DFT results

SrGa2GeO6 in C2/c by r2SCAN → field gradient Vzz (Sr) -9.54 ×10²¹ V/m², field gradient's asymmetry (Sr) 0.71, quadrupole coupling size (Sr) 70.4 MHz, highest NQR line (Sr) 11.2 MHz, field gradient Vzz (Ga) -8.78 ×10²¹ V/m², field gradient's asymmetry (Ga) 0.81
YNi4Cd in F-43m, No. 216 by r2SCAN → field gradient Vzz (Y) 0.00 ×10²¹ V/m², field gradient Vzz (Ni) -1.57 ×10²¹ V/m², field gradient's asymmetry (Ni) 0.00, quadrupole coupling size (Ni) 6.14 MHz, highest NQR line (Ni) 3.07 MHz, field gradient Vzz (Cd) 0.00 ×10²¹ V/m²
NaFe2I2Br6 in P-1, No. 2 by r2SCAN+U+rVV10 → field gradient Vzz (I) 55.1 ×10²¹ V/m², field gradient's asymmetry (I) 0.92, quadrupole coupling size (I) 916 MHz, highest NQR line (I) 245 MHz
CsTl2CeCl6 in P21/c, No. 14 by r2SCAN+U → field gradient Vzz (Cs) -7.36 ×10²¹ V/m², field gradient's asymmetry (Cs) 0.41, quadrupole coupling size (Cs) 0.611 MHz, highest NQR line (Cs) 0.129 MHz, field gradient Vzz (Tl) 3.10 ×10²¹ V/m², field gradient's asymmetry (Tl) 0.10
Tl2LaYSe4 in P2/m, No. 10 by r2SCAN+rVV10 → field gradient Vzz (La) 3.79 ×10²¹ V/m², field gradient's asymmetry (La) 0.53, quadrupole coupling size (La) 18.9 MHz, highest NQR line (La) 3.92 MHz, field gradient Vzz (Y) 1.35 ×10²¹ V/m², field gradient's asymmetry (Y) 0.11
Hf3PdAl3Ge2 in P-62m, No. 189 by r2SCAN → field gradient Vzz (Hf) 4.83 ×10²¹ V/m², field gradient's asymmetry (Hf) 0.78, quadrupole coupling size (Hf) 394 MHz, highest NQR line (Hf) 78.9 MHz, field gradient Vzz (Pd) -2.98 ×10²¹ V/m², field gradient's asymmetry (Pd) 0.00
ZrNiSb in Pnma, No. 62 by r2SCAN → field gradient Vzz (Zr) -3.51 ×10²¹ V/m², field gradient's asymmetry (Zr) 0.67, quadrupole coupling size (Zr) 15.0 MHz, highest NQR line (Zr) 4.18 MHz, field gradient Vzz (Ni) -1.69 ×10²¹ V/m², field gradient's asymmetry (Ni) 0.60
CrCo2Ni in R-3m by r2SCAN → field gradient Vzz (Co) 0.82 ×10²¹ V/m², field gradient's asymmetry (Co) 0.66, quadrupole coupling size (Co) 8.35 MHz, highest NQR line (Co) 1.71 MHz, field gradient Vzz (Ni) -2.85 ×10²¹ V/m², field gradient's asymmetry (Ni) 0.16
SrAgRhF6 in P312, No. 149 by r2SCAN → field gradient Vzz (Rh) -0.56 ×10²¹ V/m², field gradient's asymmetry (Rh) 0.00, field gradient Vzz (F) 13.5 ×10²¹ V/m², field gradient's asymmetry (F) 0.34
LiBiSeS in R3m, No. 160 by r2SCAN → field gradient Vzz (Li) 0.023 ×10²¹ V/m², field gradient's asymmetry (Li) 0.00, quadrupole coupling size (Li) 0.022 MHz, highest NQR line (Li) 0.011 MHz, field gradient Vzz (Bi) 3.37 ×10²¹ V/m², field gradient's asymmetry (Bi) 0.00
Ti2MoFe in P4/mmm, No. 123 by r2SCAN → field gradient Vzz (Ti) 0.82 ×10²¹ V/m², field gradient's asymmetry (Ti) 0.00, quadrupole coupling size (Ti) 4.89 MHz, highest NQR line (Ti) 1.05 MHz, field gradient Vzz (Mo) 1.58 ×10²¹ V/m², field gradient's asymmetry (Mo) 0.00
ZnFe2AsO4 in C2/c, No. 15 by r2SCAN+U → field gradient Vzz (Zn) -16.3 ×10²¹ V/m², field gradient's asymmetry (Zn) 0.36, quadrupole coupling size (Zn) 48.0 MHz, highest NQR line (Zn) 14.0 MHz, field gradient Vzz (As) -33.4 ×10²¹ V/m², field gradient's asymmetry (As) 0.03
HfCu3Zn in P21/m, No. 11 by r2SCAN → field gradient Vzz (Hf) 4.80 ×10²¹ V/m², field gradient's asymmetry (Hf) 0.46, quadrupole coupling size (Hf) 392 MHz, highest NQR line (Hf) 82.0 MHz, field gradient Vzz (Zn) 1.40 ×10²¹ V/m², field gradient's asymmetry (Zn) 0.79
Sr2Pb2GdCu3O8 in P4/mmm, No. 123 by r2SCAN+U → field gradient Vzz (Gd) -7.61 ×10²¹ V/m², field gradient's asymmetry (Gd) 0.00, quadrupole coupling size (Gd) 234 MHz, highest NQR line (Gd) 117 MHz
Ca3CoIn3Sn2 in P-62m, No. 189 by r2SCAN → field gradient Vzz (Sn) 3.76 ×10²¹ V/m², field gradient's asymmetry (Sn) 0.02
Ra2TeSe2 in I4/mmm by r2SCAN+rVV10 → field gradient Vzz (Ra) 18.3 ×10²¹ V/m², field gradient's asymmetry (Ra) 0.00, field gradient Vzz (Te) 97.7 ×10²¹ V/m², field gradient's asymmetry (Te) 0.00, field gradient Vzz (Se) 24.4 ×10²¹ V/m², field gradient's asymmetry (Se) 0.00